Computed values

Ta2N (P-31m), H migration by the interstitial mechanism, no tunneling, in the fastest direction, within the (001) plane by r2SCAN+rVV10 + harmonic transition-state theory on rescaled r2SCAN geometries and vibrations (remark: not checked against measurements; reaching this path from the most stable site may cost more) -> log₁₀[D(100 °C)/(m² s⁻¹)] -13.7, log₁₀[D(400 °C)/(m² s⁻¹)] -10.5, log₁₀[D(800 °C)/(m² s⁻¹)] -9.1, diffusion activation energy Q (from the slope of the Arrhenius plot at 400 °C) 0.52 eV, common logarithm of the diffusion frequency factor D₀ in m²/s at 400 °C -6.6
C_3≡Si• defect near the interface of SiO2 on the polar faces of 4H-SiC, 0.8 Å into the 4H-SiC from interface 1, the Si face, (0001), of 4H-SiC against SiO2, total charge 0, reaction: Si-H + H2O → Si-OH + H2 by r2SCAN+rVV10 (remark: one path at one site in one model; not checked against measurements) -> barrier for the forward reaction 1.89 eV, energy of the transition state relative to the final state 1.98 eV, energy of reaction (final minus initial state) -0.09 eV
diamond cubic silicon, Ge–Zn defect pair (Ge_Si–Zn_Si), charge 0, spin 1, about Cs symmetry, nucleus: Zn with 3 Si at 2.33 to 2.44 Å and 1 Ge at 2.50 Å, part of the defect, 2.5 Å from the atom with the most spin by HSE06 (remark: the ground state is unsure; the isotropic part lacks core polarization) -> isotropic part of the zinc-67 hyperfine coupling -17.8 MHz, Zn-67 anisotropic HFCC A_dip (A∥ = A_iso + 2A_dip) -5.06 MHz
process ClO2F(g) + e⁻ → ClOF(g) + O⁺(g) + 2e⁻ by B2GP-PLYP-D3(BJ)//ωB97X-D3(BJ) (remark: not checked against measurements) -> thermochemical threshold at 0 K 16.61 eV